{"compound": "alpha-Al2O3", "system": "In interstitial defect, in the lowest-energy configuration along its migration path", "method": "GGA-PBEsol", "remark": "not checked against measurements", "lowest principal value of the elastic dipole (positive if it expands the crystal) (charge +3, Fermi level at the valence band top) [eV]": 19.7, "middle principal value of the elastic dipole (positive if it expands the crystal) (charge +3, Fermi level at the valence band top) [eV]": 24.7, "highest principal value of the elastic dipole (positive if it expands the crystal) (charge +3, Fermi level at the valence band top) [eV]": 57.2}
{"compound": "quartz (SiO2)", "space_group": "P3_221", "system": "H interstitial defect neighboring N incorporated on the O sublattice, lowest-energy configuration for each charge state", "method": "r²SCAN", "remark": "the supercell may bias an open shell's anisotropy; not checked against measurements", "lowest principal value of the elastic dipole (positive if it expands the crystal) (charge +1, Fermi level at the valence band top) [eV]": -0.9, "middle principal value of the elastic dipole (positive if it expands the crystal) (charge +1, Fermi level at the valence band top) [eV]": 0.1, "highest principal value of the elastic dipole (positive if it expands the crystal) (charge +1, Fermi level at the valence band top) [eV]": 2.3}
{"compound": "beta-Si3N4", "system": "Ag interstitial defect, in the lowest-energy configuration along its migration path", "method": "HSE", "remark": "the supercell may bias an open shell's anisotropy; not checked against measurements", "lowest principal value of the elastic dipole (positive if it expands the crystal) (charge 0) [eV]": 3.6, "middle principal value of the elastic dipole (positive if it expands the crystal) (charge 0) [eV]": 9.8, "highest principal value of the elastic dipole (positive if it expands the crystal) (charge 0) [eV]": 9.8}
{"compound": "HfO2", "space_group": "Pca21", "system": "Si on Hf's site next to a vacancy of O, in its lowest form at each charge", "method": "HSE", "remark": "not checked against measurements", "lowest principal value of the elastic dipole (positive if it expands the crystal) (charge 0) [eV]": -5.1, "middle principal value of the elastic dipole (positive if it expands the crystal) (charge 0) [eV]": 3.7, "highest principal value of the elastic dipole (positive if it expands the crystal) (charge 0) [eV]": 4.9}
{"compound": "cubic In2O3", "system": "H interstitial defect neighboring Si incorporated on the In sublattice, lowest-energy configuration for each charge state", "method": "r²SCAN", "remark": "not checked against measurements", "lowest principal value of the elastic dipole (positive if it expands the crystal) (charge +2, Fermi level at the valence band top) [eV]": -7.7, "middle principal value of the elastic dipole (positive if it expands the crystal) (charge +2, Fermi level at the valence band top) [eV]": -5.6, "highest principal value of the elastic dipole (positive if it expands the crystal) (charge +2, Fermi level at the valence band top) [eV]": -0.6}
{"compound": "InGaZnO4", "space_group": "P2/m", "system": "Sn on Ga's site next to Zn on Ga's site, with its cations ordered, in its lowest form at each charge", "method": "DD-r2SCAN", "remark": "the supercell may bias an open shell's anisotropy; not checked against measurements", "lowest principal value of the elastic dipole (positive if it expands the crystal) (charge +1, Fermi level at the valence band top) [eV]": 12.8, "middle principal value of the elastic dipole (positive if it expands the crystal) (charge +1, Fermi level at the valence band top) [eV]": 14.0, "highest principal value of the elastic dipole (positive if it expands the crystal) (charge +1, Fermi level at the valence band top) [eV]": 18.2}
{"compound": "hexagonal GaN", "system": "Zn incorporated on the Ga sublattice, lowest-energy configuration for each charge state", "method": "HSE", "remark": "not checked against measurements", "lowest principal value of the elastic dipole (positive if it expands the crystal) (charge -1, Fermi level at the valence band top) [eV]": 1.7, "middle principal value of the elastic dipole (positive if it expands the crystal) (charge -1, Fermi level at the valence band top) [eV]": 1.7, "highest principal value of the elastic dipole (positive if it expands the crystal) (charge -1, Fermi level at the valence band top) [eV]": 4.0}
{"compound": "wurtzite AlN", "system": "Hf incorporated on the Al sublattice, lowest-energy configuration for each charge state", "method": "r²SCAN", "remark": "the spin is unsure; not checked against measurements", "lowest principal value of the elastic dipole (positive if it expands the crystal) (charge -1, Fermi level at the valence band top) [eV]": 4.8, "middle principal value of the elastic dipole (positive if it expands the crystal) (charge -1, Fermi level at the valence band top) [eV]": 20.5, "highest principal value of the elastic dipole (positive if it expands the crystal) (charge -1, Fermi level at the valence band top) [eV]": 20.6}
{"compound": "β-Ga2O3", "system": "interstitial O neighboring Ti incorporated on the Ga sublattice, lowest-energy configuration for each charge state", "method": "DD-r2SCAN", "remark": "not checked against measurements", "lowest principal value of the elastic dipole (positive if it expands the crystal) (charge -1, Fermi level at the valence band top) [eV]": 9.9, "middle principal value of the elastic dipole (positive if it expands the crystal) (charge -1, Fermi level at the valence band top) [eV]": 17.3, "highest principal value of the elastic dipole (positive if it expands the crystal) (charge -1, Fermi level at the valence band top) [eV]": 18.3}
{"compound": "cubic diamond (C)", "system": "monovacancy neighboring a substitutional As impurity, in the lowest-energy configuration along its migration path", "method": "r²SCAN", "remark": "depends on the cell's size; a rival form or path lies close; this method missed its lab check", "lowest principal value of the elastic dipole (positive if it expands the crystal) (charge -1, Fermi level at the valence band top) [eV]": -19.8, "middle principal value of the elastic dipole (positive if it expands the crystal) (charge -1, Fermi level at the valence band top) [eV]": 31.5, "highest principal value of the elastic dipole (positive if it expands the crystal) (charge -1, Fermi level at the valence band top) [eV]": 31.5}
{"compound": "diamond cubic Si", "space_group": "Fd-3m", "system": "As on Si's site next to interstitial Si, in its lowest form at each charge", "method": "r²SCAN", "lowest principal value of the elastic dipole (positive if it expands the crystal) (charge +1, Fermi level at the valence band top) [eV]": 5.4, "middle principal value of the elastic dipole (positive if it expands the crystal) (charge +1, Fermi level at the valence band top) [eV]": 7.9, "highest principal value of the elastic dipole (positive if it expands the crystal) (charge +1, Fermi level at the valence band top) [eV]": 17.9}
{"compound": "Si2N2O", "space_group": "Cmc2_1", "system": "Mg interstitial defect, in the lowest-energy configuration along its migration path", "method": "HSE", "remark": "not checked against measurements", "lowest principal value of the elastic dipole (positive if it expands the crystal) (charge +2, Fermi level at the valence band top) [eV]": -11.1, "middle principal value of the elastic dipole (positive if it expands the crystal) (charge +2, Fermi level at the valence band top) [eV]": -11.1, "highest principal value of the elastic dipole (positive if it expands the crystal) (charge +2, Fermi level at the valence band top) [eV]": -9.0}
{"compound": "CuAu-I ordered In0.5Ga0.5As", "space_group": "P-4m2", "system": "H interstitial defect neighboring C incorporated on the As sublattice, ordered phase of the alloy, minimum-energy defect configuration at each q", "method": "DD-r2SCAN", "remark": "not checked against measurements", "lowest principal value of the elastic dipole (positive if it expands the crystal) (charge 0) [eV]": -7.5, "middle principal value of the elastic dipole (positive if it expands the crystal) (charge 0) [eV]": -6.5, "highest principal value of the elastic dipole (positive if it expands the crystal) (charge 0) [eV]": 1.0}
{"compound": "4H-SiC", "space_group": "P63mc", "system": "interstitial N, in its lowest form at each charge", "method": "DD-r2SCAN", "remark": "not checked against measurements", "lowest principal value of the elastic dipole (positive if it expands the crystal) (charge -1, Fermi level at the valence band top) [eV]": 5.9, "middle principal value of the elastic dipole (positive if it expands the crystal) (charge -1, Fermi level at the valence band top) [eV]": 6.4, "highest principal value of the elastic dipole (positive if it expands the crystal) (charge -1, Fermi level at the valence band top) [eV]": 34.8}
{"compound": "diamond-cubic Ge", "system": "substitutional Cu impurity, lowest-energy configuration for each charge state", "method": "r²SCAN", "remark": "the spin is unsure", "lowest principal value of the elastic dipole (positive if it expands the crystal) (charge -1, Fermi level at the valence band top) [eV]": -8.9, "middle principal value of the elastic dipole (positive if it expands the crystal) (charge -1, Fermi level at the valence band top) [eV]": 1.5, "highest principal value of the elastic dipole (positive if it expands the crystal) (charge -1, Fermi level at the valence band top) [eV]": 1.5}
{"compound": "HfZrO4", "space_group": "Pc", "system": "interstitial In, an ordered alloy, in the lowest form on its migration path", "method": "GGA-PBEsol", "remark": "a rival form or path lies close; not checked against measurements", "lowest principal value of the elastic dipole (positive if it expands the crystal) (charge +1, Fermi level at the valence band top) [eV]": 18.3, "middle principal value of the elastic dipole (positive if it expands the crystal) (charge +1, Fermi level at the valence band top) [eV]": 27.0, "highest principal value of the elastic dipole (positive if it expands the crystal) (charge +1, Fermi level at the valence band top) [eV]": 31.4}
{"compound": "zincblende GaP", "space_group": "F-43m", "system": "O interstitial defect, in the lowest-energy configuration along its migration path", "method": "r²SCAN", "remark": "not checked against measurements", "lowest principal value of the elastic dipole (positive if it expands the crystal) (charge 0) [eV]": 2.5, "middle principal value of the elastic dipole (positive if it expands the crystal) (charge 0) [eV]": 2.6, "highest principal value of the elastic dipole (positive if it expands the crystal) (charge 0) [eV]": 15.5}
{"compound": "B20 CoSi", "system": "Mo incorporated on the Co sublattice", "method": "GGA-PBEsol", "remark": "not checked against measurements", "lowest principal value of the elastic dipole (positive if it expands the crystal) [eV]": 14.6, "middle principal value of the elastic dipole (positive if it expands the crystal) [eV]": 14.6, "highest principal value of the elastic dipole (positive if it expands the crystal) [eV]": 15.2}
{"compound": "cubic Y2O3", "system": "Ni incorporated on the Y sublattice, lowest-energy configuration for each charge state", "method": "HSE", "remark": "the supercell may bias an open shell's anisotropy; not checked against measurements", "lowest principal value of the elastic dipole (positive if it expands the crystal) (charge -1, Fermi level at the valence band top) [eV]": -7.7, "middle principal value of the elastic dipole (positive if it expands the crystal) (charge -1, Fermi level at the valence band top) [eV]": -7.7, "highest principal value of the elastic dipole (positive if it expands the crystal) (charge -1, Fermi level at the valence band top) [eV]": -3.5}
{"compound": "CaF2", "space_group": "Fm-3m", "system": "H interstitial defect neighboring a vacancy on the Ca sublattice, lowest-energy configuration for each charge state", "method": "DD-r2SCAN", "remark": "not checked against measurements", "lowest principal value of the elastic dipole (positive if it expands the crystal) (charge -1, Fermi level at the valence band top) [eV]": 3.4, "middle principal value of the elastic dipole (positive if it expands the crystal) (charge -1, Fermi level at the valence band top) [eV]": 6.3, "highest principal value of the elastic dipole (positive if it expands the crystal) (charge -1, Fermi level at the valence band top) [eV]": 6.8}
{"compound": "θ-CuAl2", "system": "Rh incorporated on the Al sublattice", "method": "r²SCAN", "remark": "not checked against measurements", "lowest principal value of the elastic dipole (positive if it expands the crystal) [eV]": -8.8, "middle principal value of the elastic dipole (positive if it expands the crystal) [eV]": -1.5, "highest principal value of the elastic dipole (positive if it expands the crystal) [eV]": -0.1}